We ran HSE06 ΔSCF on r2SCAN+rVV10 geometries on a surface Zr atom (bonded to 6 O, and to Cl of the adsorbate; 1.5 Å below the adsorbate-free surface's top heavy atom; one of 2 alike) beside intact adsorbed AlCl3 on hydroxylated monoclinic ZrO2 (-111) facet with 4.5 μ-OH groups per nm² (surface concentration Γ = 0.75 nm⁻²) (remark: its lab check passed, but had no case like this; its calibration, in a metal, may not carry over; a bond of the surface opens; less sure for a transition metal in a compound) and found that its Zr 3d5/2 core ionization energy (relative to the vacuum level of the surface with no adsorbate, calibrated using one experimental peak) is 186.18 eV.